According to PBEsol, Ba3 Ca1 Sr2 (Cmmm) (remark: without LO-TO splitting) has a top optical phonon of 117 cm⁻¹.
According to PET-OMat-S (machine-learned potential), Au2 Ca1 Pd3 (R-3m) (remark: without LO-TO splitting) has a top optical phonon of 224 cm⁻¹.
At the EAM (force field) level, Co4 Cu2 Ni1 (R3m) (remark: without LO-TO splitting) shows a top optical phonon of 307 cm⁻¹.
According to PBEsol, NbRuRhAl (P4mm) (remark: without LO-TO splitting) has a top optical phonon of 348 cm⁻¹.
At the PBEsol level, TiTaMo2 (P4mm) (remark: without LO-TO splitting) shows a top optical phonon of 281 cm⁻¹.
According to PET-OMAD-S (machine-learned potential), Pt2Ga2Al (P-3m1) (remark: without LO-TO splitting) has a top optical phonon of 315 cm⁻¹.
According to PBEsol, Ca2 Ge1 Rh1 Sn1 (C2/m) (remark: without LO-TO splitting) has a top optical phonon of 236 cm⁻¹.
According to MACE-MPA-0 (machine-learned potential), Co2 Mo1 (P6_3/mmc) (remark: without LO-TO splitting) has a top optical phonon of 306 cm⁻¹.